First-principles data

[DFT (PBEsol)] ScCoPdAl(110) surface (#216), slab thickness = 8.7 Å: mean nearest-neighbor separation = 2.545 Å, vertical distance between the film's topmost and bottommost nuclei = 6.751 Å, minimum atomic pair distance r_min = 2.420 Å
[HSE06 hybrid DFT] sodium copper trifluoride(100) surface (#62), slab thickness = 11.1 Å: mean nearest-neighbor separation = 1.966 Å, vertical distance between the film's topmost and bottommost nuclei = 10.58 Å, minimum atomic pair distance r_min = 1.839 Å
[DFT (PBEsol)] Au3Ag3Al2(10-10) surface (#189), slab thickness = 12.5 Å: mean nearest-neighbor separation = 2.690 Å, vertical distance between the film's topmost and bottommost nuclei = 10.99 Å, minimum atomic pair distance r_min = 2.571 Å
[r2SCAN meta-GGA] TiAuAl (I4mm), (110) surface, 4.1 Å film: mean nearest-neighbor separation = 2.670 Å, vertical distance between the film's topmost and bottommost nuclei = 2.188 Å, minimum atomic pair distance r_min = 2.641 Å
[r2SCAN meta-GGA] HfZrCoNi(110) surface (#38), slab thickness = 5.0 Å: mean nearest-neighbor separation = 2.450 Å, vertical distance between the film's topmost and bottommost nuclei = 3.623 Å, minimum atomic pair distance r_min = 2.403 Å
[DFT (PBEsol)] ScZrBi, thin (001)-oriented layer, roughly 8 angstroms thick, using the ordered phase's crystallographic axes, outermost scandium atoms replaced by lithium: mean nearest-neighbor separation = 2.994 Å, vertical distance between the top and bottom atoms = 4.940 Å, distance from a substituted site to the nearest host atom in the film = 2.997 Å
[r2SCAN meta-GGA] HfV2P (Cmcm), (100) surface, 6.7 Å film: mean nearest-neighbor separation = 2.429 Å, vertical distance between the film's topmost and bottommost nuclei = 5.264 Å, minimum atomic pair distance r_min = 2.353 Å
[r2SCAN meta-GGA] LaNiGe(100) surface (#129), slab thickness = 10.5 Å: mean nearest-neighbor separation = 2.547 Å, vertical distance between the film's topmost and bottommost nuclei = 8.742 Å, minimum atomic pair distance r_min = 2.372 Å
[r2SCAN meta-GGA] CaNi2Ga2(100) surface (#129), slab thickness = 6.2 Å: mean nearest-neighbor separation = 2.458 Å, vertical distance between the film's topmost and bottommost nuclei = 4.335 Å, minimum atomic pair distance r_min = 2.269 Å
[r2SCAN meta-GGA] Nb8Au(100) surface (#139), slab thickness = 14.5 Å: mean nearest-neighbor separation = 2.786 Å, vertical distance between the film's topmost and bottommost nuclei = 13.04 Å, minimum atomic pair distance r_min = 2.628 Å
[r2SCAN meta-GGA] Au3AgIn5(100) surface (#119), slab thickness = 9.2 Å: mean nearest-neighbor separation = 2.782 Å, vertical distance between the film's topmost and bottommost nuclei = 7.793 Å, minimum atomic pair distance r_min = 2.722 Å
[r2SCAN meta-GGA] Co2CuAl4(110) surface (#139), slab thickness = 9.8 Å: mean nearest-neighbor separation = 2.542 Å, vertical distance between the film's topmost and bottommost nuclei = 8.055 Å, minimum atomic pair distance r_min = 2.406 Å
[r2SCAN meta-GGA] W5Mo4(100) surface (#12), slab thickness = 14.1 Å: mean nearest-neighbor separation = 2.678 Å, vertical distance between the film's topmost and bottommost nuclei = 12.32 Å, minimum atomic pair distance r_min = 2.606 Å
[r2SCAN meta-GGA] fluorite-type PtSn2(110) surface (#225), slab thickness = 6.8 Å: mean nearest-neighbor separation = 2.736 Å, vertical distance between the film's topmost and bottommost nuclei = 4.732 Å, minimum atomic pair distance r_min = 2.658 Å
[HSE06 hybrid DFT] Ga3NP2(010) surface (#44), slab thickness = 10.9 Å: mean nearest-neighbor separation = 2.097 Å, vertical distance between the film's topmost and bottommost nuclei = 9.545 Å, minimum atomic pair distance r_min = 1.931 Å
[r2SCAN meta-GGA] CaRuRhAs2(100) surface (#119), slab thickness = 4.1 Å: mean nearest-neighbor separation = 2.506 Å, vertical distance between the film's topmost and bottommost nuclei = 3.560 Å, minimum atomic pair distance r_min = 2.351 Å
[r2SCAN meta-GGA] Sc3Ir2Ga4(100) surface (#12), slab thickness = 8.5 Å: mean nearest-neighbor separation = 2.610 Å, vertical distance between the film's topmost and bottommost nuclei = 8.020 Å, minimum atomic pair distance r_min = 2.481 Å
[r2SCAN meta-GGA] MgScS2(11-20) surface (#166), slab thickness = 9.0 Å: mean nearest-neighbor separation = 2.529 Å, vertical distance between the film's topmost and bottommost nuclei = 7.332 Å, minimum atomic pair distance r_min = 2.487 Å
[r2SCAN meta-GGA] BaAlGeF (P4/nmm), (101) surface, 11.6 Å film: mean nearest-neighbor separation = 2.548 Å, vertical distance between the film's topmost and bottommost nuclei = 10.75 Å, minimum atomic pair distance r_min = 2.474 Å
[HSE06 hybrid DFT] ordered In0.6Al0.4As0.8Sb0.2(010) surface (#44), slab thickness = 6.4 Å: mean nearest-neighbor separation = 2.569 Å, vertical distance between the film's topmost and bottommost nuclei = 4.931 Å, minimum atomic pair distance r_min = 2.448 Å
[DFT (PBEsol)] Zr2WVC4, thin (11-20)-oriented layer, thickness ≈ 8 Å, Nb substituted for the outermost Zr: mean nearest-neighbor separation = 2.049 Å, vertical distance between the top and bottom atoms = 6.527 Å
[DFT (PBEsol)] TiGe, (001) film, about 9 Å thick, with Si for the outermost Ti: mean nearest-neighbor separation = 2.556 Å, vertical distance between the top and bottom atoms = 8.266 Å, distance from a substituted site to the nearest host atom in the film = 2.536 Å
[r2SCAN meta-GGA] Ca2Au2Cu(100) surface (#71), slab thickness = 6.3 Å: mean nearest-neighbor separation = 2.759 Å, vertical distance between the film's topmost and bottommost nuclei = 4.113 Å, minimum atomic pair distance r_min = 2.576 Å
[r2SCAN meta-GGA] BaSrIn(110) surface (#216), slab thickness = 8.6 Å: mean nearest-neighbor separation = 3.479 Å, vertical distance between the film's topmost and bottommost nuclei = 5.864 Å, minimum atomic pair distance r_min = 3.423 Å
[r2SCAN+rVV10] lead(II) oxide (#186), two-dimensional (2D) nanosheet, 4 layers thick: mean nearest-neighbor separation = 2.242 Å, vertical distance between the top and bottom atoms = 21.21 Å, avg. interlayer spacing = 6.118 Å
[DFT (PBEsol)] TaCrB4(11-20) surface (#191), slab thickness = 9.2 Å: mean nearest-neighbor separation = 1.930 Å, vertical distance between the film's topmost and bottommost nuclei = 7.628 Å, minimum atomic pair distance r_min = 1.736 Å
[HSE06 hybrid DFT] AgCd2AlO4(100) surface (#121), slab thickness = 7.6 Å: mean nearest-neighbor separation = 1.900 Å, vertical distance between the film's topmost and bottommost nuclei = 7.072 Å, minimum atomic pair distance r_min = 1.725 Å
[HSE06 hybrid DFT] CsPdBr3(010) surface (#12), slab thickness = 16.1 Å: mean nearest-neighbor separation = 2.685 Å, vertical distance between the film's topmost and bottommost nuclei = 14.39 Å, minimum atomic pair distance r_min = 2.417 Å
[r2SCAN meta-GGA] sodium chloride(001) surface, slab thickness = 14.0 Å: mean nearest-neighbor separation = 2.773 Å
[HSE06 hybrid DFT] Rb2KOCl(110) surface (#63), slab thickness = 7.9 Å: mean nearest-neighbor separation = 2.703 Å, vertical distance between the film's topmost and bottommost nuclei = 6.609 Å, minimum atomic pair distance r_min = 2.524 Å
[r2SCAN meta-GGA] Zr2Ni4GaSb(10-10) surface (#164), slab thickness = 3.6 Å: mean nearest-neighbor separation = 2.400 Å, vertical distance between the film's topmost and bottommost nuclei = 2.419 Å, minimum atomic pair distance r_min = 2.358 Å
[r2SCAN meta-GGA] Ga2V2O7(110) surface (#12), slab thickness = 9.7 Å: mean nearest-neighbor separation = 1.801 Å, vertical distance between the film's topmost and bottommost nuclei = 8.998 Å, minimum atomic pair distance r_min = 1.661 Å